crystal  symmetry  case  observed  functional  result
Mg2AgO6Br  R3, No. 146  -  -  SCAN  reflectance at 589 nm 28.85 %; refractive index at 589 nm 2.566; extinction coefficient at 589 nm 1.307; refractive index at 193 nm 1.201; extinction coefficient at 193 nm 1.693
tungsten(VI) oxide  P6_322, No. 182  fixed TeO3 cell  unstrained WO3 (P21/c): refractive index 2.5 (single crystal, 298 K, mean of principal indices, modified Chaulnes method)  HSE06+BSE  reflectance at 589 nm 27.26 %; refractive index at 589 nm 3.185